Simulation summary

Formula & Case & Theory & Remark & Result \\
\hline
InGaZnO4 in a low-density amorphous state at 5.24 g/cm³ & In atom (bonded to 4 O at 2.04 to 2.12 Å), defect-free, quenched sample 1 & LAK on r²SCAN geometries & such values missed their lab check, which had only other elements; a learned potential made the glass & quadrupole coupling C_Q of ¹¹⁵In -223 MHz \\
the reaction cyclo[C(CH2CH3)CH2CH2CH2CH2CH]* → cyclo[C(CH2CH3)CH2CH2CH2CHCH]* + H* on Ru(10-11) & - & harmonic transition-state theory on r²SCAN+rVV10//rev-vdW-DF2 & the same calculation in rev-vdW-DF2 missed its lab check on barriers & log10 of the forward rate constant in s⁻¹ (200 °C) 12.4; log10 of the forward rate constant in s⁻¹ (300 °C) 12.5; log10 of the forward rate constant in s⁻¹ (400 °C) 12.6; log10 of the backward rate constant in s⁻¹ (300 °C, per site at unit coverages) 4.6; log10 of the reaction probability per collision from the gas (300 °C) 0.0 \\
CH3CH2CH2 adsorbed on Al-terminated RuAl(100) & - & RPBE//rev-vdW-DF2 & the same calculation in rev-vdW-DF2 missed its lab check & formation energy (against CH4(g) and H2(g)) 2.04 eV \\
Al2O3/Al0.25Ga0.75N(0001) & O atom (bonded to 2 Al at 1.70 to 1.73 Å with an angle of 133°; 1.5 Å from the defect's centre; 4.9 Å into the amorphous Al2O3 from the interface at the Ga face (0001) of Al0.25Ga0.75N) at an O vacancy (charge +1; spin moment 1 μB; 4.8 Å into the amorphous Al2O3 from the interface at the Ga face (0001) of Al0.25Ga0.75N) in a stack & r²SCAN ΔSCF on HSE06 geometries & atoms' shifts narrowly missed their lab check; one small model of the interface; the glass has partly ordered; the mean of any spin-split line; atoms move off their sites & core-level O 1s binding-energy shift (relative to the same atom without the defect) 0.70 eV \\